DFT results

| Crystal | System | Method | Remark | Activation barrier from the adsorbed reactant [eV] | Reverse activation barrier from the separately adsorbed products [eV] |
|---|---|---|---|---|---|
| surface reaction H₂O* → OH* + H* over Rh(211) in the presence of 1.7 adsorbed acac groups per nm² | 1.78 nm² cell, acac: acetylacetonate | rev-vdW-DF2 | this method missed its lab check on clean surfaces' barriers | 0.90 | 1.15 |